DFT results

[r²SCAN+rVV10] clean TiN(100), reaction Mo(CO)6 → Mo(CO)5* + CO* at a full inhibitor layer of thiophene (bound by thiophene → C4H3S* + ½ H2; 3.9 per nm²), less one molecule per cell,, 1.78 nm² cell (remark: the inhibitors move aside, over an unknown barrier): reacting Mo-C distance at the transition state = 2.84 Å, reacting Mo-Ti distance at the transition state = 3.77 Å, reacting C-Ti distance at the transition state = 2.48 Å